{"compound": "α-Al2O3", "space_group": "R-3c, No. 167", "system": "Pd on the Al site, charge 0, spin 1/2, about C1 symmetry, nucleus: Pd with 6 O at 1.98 to 2.14 Å, part of the defect and with the most spin", "method": "PBEsol on HSE06 geometries", "remark": "transition-metal guests' couplings missed their lab check; the orbital term is left out, and may be large", "anisotropic hyperfine parameter b for ¹⁰⁵Pd (A∥ = a + 2b) [MHz]": -36.9}